Simulation summary

Task: estimate the HSE result for Mg2Cd2Se3S (space group P1, #1) (remark: doubtful: it includes the strain energy of another functional's geometry).
Answer: mixing energy relative to MgCdS2 and MgCdSe2 in the P1 structure 2.011 meV/atom